Within MACE-MPA-0 (machine-learned potential), a neutral O vacancy (next to 1 Ga and 3 In) in In2GaAlO6 [P-6m2] (30-atom cell, from the pure elements) is found to have a formation energy of 4.79 eV.
A neutral Se-on-Mo antisite (next to 6 Se) in MoSSe [P-6m2] (24-atom cell, from the pure elements) was studied in LDA (remark: doubtful: it includes the strain energy of another functional's geometry), where its formation energy equals 5.33 eV.
Within SevenNet-0 (machine-learned potential), a neutral B vacancy defect (VB) (site 5 of 5) in AlB₅N₆ [Cm] (36-atom cell, μi = μi(pure element)) (remark: doubtful: it includes the strain energy of another functional's geometry) is found to have a formation energy of 8.86 eV.
A neutral Ni vacancy (site 1 of 3) in Fe3CoNi8 [Cmmm] (24-atom cell, from the pure elements) was studied in PBE, where its formation energy equals 1.78 eV.